Task: estimate the r2SCAN+D3(BJ) result for tetragonal Mg7InSn2 (No. 139).
Answer: formation energy -0.16 eV/atom

Q: What does HSE06 give for Ta2W6NbMo (Amm2)?
A: The formation energy is -0.07 eV/atom.

Task: estimate the MS2 result for triclinic InAlGa2P2Sb2 (No. 1) (remark: doubtful: it includes the strain energy of another functional's geometry).
Answer: formation energy -0.27 eV/atom

Task: estimate the r2SCAN+rVV10 result for MoW3Te8 (Imm2).
Answer: formation energy -0.14 eV/atom

Task: estimate the r2SCAN+D3(BJ) result for an atomically thin sheet of monoclinic Hf3PtS8 (No. 10) (1 layer).
Answer: formation energy -1.43 eV/atom

Task: estimate the LDA result for rhombohedral TaNiSi (No. 166) (remark: doubtful: it includes the strain energy of another functional's geometry).
Answer: formation energy -0.23 eV/atom

Task: estimate the PET-OMAD-S (machine-learned potential) result for CsCl-type BeCu.
Answer: formation energy -0.13 eV/atom

Task: estimate the rSCAN result for tetragonal Mn2CuCoSe4 (No. 111) (remark: doubtful).
Answer: formation energy -0.48 eV/atom

Task: estimate the PBEsol result for tetragonal BeAg2SnTe4 (No. 82).
Answer: formation energy -0.15 eV/atom

Q: What does r2SCAN give for tetragonal MoGeSi (No. 129)?
A: The formation energy is -0.31 eV/atom.

Task: estimate the PBEsol result for trigonal HfSn4S2Se8 (No. 156) (remark: doubtful: it includes the strain energy of another functional's geometry).
Answer: formation energy -0.51 eV/atom

Q: What does LDA give for IrNiRu2Cu2 (C2/m) (remark: doubtful: it includes the strain energy of another functional's geometry)?
A: The formation energy is 0.15 eV/atom.

Task: estimate the LDA result for tetragonal Ti3WCu2 (No. 123).
Answer: formation energy -0.06 eV/atom

Task: estimate the LAK result for CsRbBr2F12 (R-3m) (remark: doubtful: it includes the strain energy of another functional's geometry).
Answer: formation energy -1.63 eV/atom

Task: estimate the PBEsol result for orthorhombic InAl4P4As (No. 44).
Answer: formation energy -0.47 eV/atom

Q: What does HSE06 give for trigonal CsMnBiCl6 (No. 149)?
A: The formation energy is -1.52 eV/atom.

Task: estimate the LDA result for orthorhombic YRu2CP (No. 63) (remark: doubtful: it includes the strain energy of another functional's geometry).
Answer: formation energy -0.71 eV/atom

Task: estimate the r2SCAN result for cubic TiRuCoAl (No. 216).
Answer: formation energy -0.76 eV/atom

Q: What does PBEsol give for MgHgO2 (C2/c)?
A: The formation energy is -1.54 eV/atom.

Q: What does PBEsol give for Mg4Zn3NiO8 (P3m1)?
A: The formation energy is -1.91 eV/atom.

Task: estimate the r2SCAN+D3(BJ) result for orthorhombic MoAl2 (No. 63).
Answer: formation energy -0.33 eV/atom

Task: estimate the HSE06 result for tetragonal LuSc3Nb4Si4 (No. 107) (remark: doubtful: it includes the strain energy of another functional's geometry).
Answer: formation energy -0.73 eV/atom

Task: estimate the SevenNet-0 (machine-learned potential) result for Ba2PdCuP2 (P-6m2).
Answer: formation energy -0.87 eV/atom

Q: What does LDA give for monoclinic CuAg3Zn2Si2S8 (No. 5) (remark: doubtful: it includes the strain energy of another functional's geometry)?
A: The formation energy is -0.57 eV/atom.

Task: estimate the HSE06 result for Y2Zn2Al (P4/mbm) (remark: doubtful: it includes the strain energy of another functional's geometry).
Answer: formation energy -0.43 eV/atom

Q: What does HSE06 give for monoclinic SrGa4O7 (No. 15) (remark: doubtful: it includes the strain energy of another functional's geometry)?
A: The formation energy is -2.22 eV/atom.

Q: What does PBEsol give for monoclinic ZnCdHg3STe4 (No. 8)?
A: The formation energy is -0.24 eV/atom.

Q: What does PBEsol give for tetragonal RbClF (No. 139)?
A: The formation energy is -1.87 eV/atom.

Task: estimate the PBEsol result for Cs2H4AsPO8 (C2).
Answer: formation energy -1.71 eV/atom

Task: estimate the r2SCAN result for orthorhombic ZrTi5O8 (No. 65).
Answer: formation energy -3.04 eV/atom

Task: estimate the PET-OMat-S (machine-learned potential) result for hexagonal MnCu4In (No. 186).
Answer: formation energy 0.05 eV/atom

Task: estimate the SevenNet-0 (machine-learned potential) result for orthorhombic VMoB2 (No. 26).
Answer: formation energy -0.70 eV/atom